Q: What does harmonic transition-state theory on RPBE//rev-vdW-DF2 give for the reaction HF* → F* + H* on Rh(111) precovered with 11.9 F per nm² (1.01 nm² cell) (remark: the barrier may be too high, as the path starts above the reactants' lowest state; a lower path, on which other bonds change too, may exist; only an estimate, as no saddle converged)?
A: The log10 of the reverse reaction rate per site in s⁻¹ at unit coverages and 300 °C is 12.0 and the log10 of the probability of reaction per impinging gas molecule at 300 °C, provided the layer does not block it is -26.5.

Task: estimate the RPBE on r²SCAN geometries result for Au diffusion by exchange with a vacancy in TiB2 (P6/mmm) (substitutional on the Ti site, paired with V_Ti) (remark: the same calculation in r2SCAN missed its lab check; may not be converged with the cell's size; an upper bound).
Answer: activation energy for diffusion with a frozen-in vacancy concentration 4.51 eV

Q: What does HSE06 on r²SCAN geometries give for an O atom (bonded to 2 In and 2 Ga; to 3 In and 1 Ga without the defect; 2.17 Å from the defect) at an O vacancy (charge +2; the missing O was bonded to 2 In and 2 Ga; nearest metals Ga at 2.3 Å, In at 2.3 Å, Ga at 2.4 Å, In at 2.6 Å and Ga at 3.4 Å) in amorphous In-Ga oxide (In:Ga = 3:1) (remark: such values missed their lab check; a learned potential made the glass; includes a lasting rearrangement of the glass)?
A: The oxygen-17 quadrupolar coupling C_Q is -2.61 MHz.

Q: What does r²SCAN+rVV10 give for Hf0.5Zr0.5O2:Sc,Mo (12.5 and 6.25 cat%, respectively) in the monoclinic P21/c phase (zero stress, one Hf13Zr13Sc4Mo2O64 special quasirandom structure (SQS)) (remark: not checked against measurements)?
A: The shortest cell edge in the pseudocubic setting is 5.087 Å, the length of the middle pseudocubic axis is 5.191 Å and the long-axis lattice parameter of the pseudocubic cell is 5.248 Å.

Task: estimate the HSE06 result for an O_i-Zr_Si pair in low quartz (SiO2) (charge +1, spin 1/2, about C1 symmetry, nucleus: Si with 4 O at 1.60 to 1.64 Å, 3.52 Å from the atom with the most spin).
Answer: spin density integrated over the atom's Voronoi cell 0.000 electrons

Q: What does DD-PBE0 on r²SCAN geometries give for cobalt interstitial in amorphous HfAl2O5 (charge state +2, E_F at midgap, averaged over the lowest-energy site of each cell) (remark: not checked against measurements; a learned potential made the glass)?
A: The E_sol (ref. free Co atom) is -4.18 eV.

Task: estimate the r²SCAN result for an O_i-Hf_Zr pair in monoclinic ZrO2 (P2_1/c) (defect charge of -2) (remark: such values missed their lab check).
Answer: initial-state ΔBE(O 1s) vs. defect-free crystal (single atom at r = 3.1 Å from defect center) -0.43 eV, initial-state ΔBE(O 1s) vs. defect-free crystal (single atom at r = 3.2 Å from defect center) -0.53 eV, initial-state ΔBE(O 1s) vs. defect-free crystal (single atom at r = 3.3 Å from defect center) -0.36 eV, initial-state ΔBE(O 1s) vs. defect-free crystal (single atom at r = 3.5 Å from defect center) -0.25 eV, initial-state ΔBE(O 1s) vs. defect-free crystal (single atom at r = 3.6 Å from defect center) -0.17 eV and initial-state ΔBE(O 1s) vs. defect-free crystal (single atom at r = 3.7 Å from defect center) -0.55 eV

Task: estimate the rev-vdW-DF2 result for CHCNH adsorbed on CoSi2(110) exposing both Co and Si atoms.
Answer: N-H bond length of the adsorbed species 1.03 Å

Q: What does PBE0-D3(BJ)//ωB97X-D3(BJ) give for the reactant complex of the gas-phase ligand exchange Ti(CH3)Cl3 + Al(N(CH3)2)3 → Ti(N(CH3)2)(CH3)Cl2 + Al(N(CH3)2)2Cl (singlet state) (remark: not checked against measurements)?
A: The relative enthalpy at 298 K (vs. separated reactants) is -84.2 kJ/mol.

Q: What does HSE06 on r²SCAN geometries give for an O atom (bonded to 1 In, 2 Ga and 1 Zn; 2.69 Å from the defect) at an O vacancy holding two H (charge +2; as one H on metal and a hydroxyl; the missing O was bonded to 1 Ga and 3 Zn; nearest metals Zn at 1.8 Å, Zn at 1.9 Å, Ga at 2.2 Å, Zn at 2.9 Å and Ga at 3.3 Å) in amorphous In-Ga-Zn-O (In:Ga:Zn = 1:3:2) (remark: such values missed their lab check; a learned potential made the glass; the sign means little, as η is near 1)?
A: The oxygen-17 quadrupolar coupling C_Q is -2.57 MHz.

Q: What does r²SCAN+rVV10 give for the antipolar Pbca phase of Hf0.5Zr0.5O2 with Mg substituted on 3.12% of the cation sites and 1.56% of the O sites vacant for charge compensation (epitaxially strained to the (001) plane of the polar phase at +3% biaxial strain, in its own lowest-energy orientation, single Zr16Hf15MgO63 SQS)?
A: The effective coordination number of O is 3.4 and the mean O bond length is 2.154 Å.

Task: estimate the HSE06 result for a V_Sc-Al_Sc pair in cubic Sc2O3 (ground-state configuration in each charge state) (remark: the pair may not be bound; the supercell may bias an open shell's anisotropy; its two charges lie on unlike sites or axes; not checked against measurements).
Answer: ε(0/-3) − E_VBM at ΔV/V = -1.5% (hydrostatic) 2.018 eV, ε(0/-3) − E_VBM at ΔV/V = +1.5% (hydrostatic) 1.940 eV, thermodynamic transition level 0/-3 above the valence band edge for -2% biaxial strain on (001), in the most stable defect orientation 1.974 eV, thermodynamic transition level 0/-3 above the valence band edge for +2% biaxial strain on (001), in the most stable defect orientation 1.839 eV, thermodynamic transition level (0/-3) relative to the valence band maximum, uniaxial stress along [110] giving -1% strain, energetically preferred orientation 1.979 eV and thermodynamic transition level (0/-3) relative to the valence band maximum, uniaxial stress along [110] giving +1% strain, energetically preferred orientation 1.948 eV